Simulation summary

Task: estimate the rev-vdW-DF2 result for BaP2O4H4 in Ccce (-0.5% uniaxial strain along [001]).
Answer: calculated E_gap 4.98 eV